At the hybrid DFT (HSE06) level, monoclinic Co<sub>2</sub>Sc<sub>3</sub>Zr<sub>2</sub>(001) (C2/m) (14.9 Å film) shows an electron work function of 2.71 eV.

At the DFT (LDA) level, tetragonal ordered In<sub>0.6</sub>Ga<sub>0.4</sub>Te<sub>0.6</sub>Se<sub>0.4</sub>(100) (I4/mmm) (8.3 Å film) shows an electron work function of 4.76 eV.

At the TPSS level, tetragonal Ga<sub>3</sub>NiRh<sub>2</sub> (P4/mmm) shows a density of electronic states g(E) within roughly 0.4 eV on either side of the Fermi level of 0.455 states/eV per atom.

According to DFT-PBEsol, neutral Cu in an interstitial position (Cu<sub>i</sub>) in triclinic Cd<sub>2</sub>Te<sub>3</sub>Zn (P1) (36-atom cell, from the pure elements) has a formation energy E<sub>f</sub> of 1.97 eV.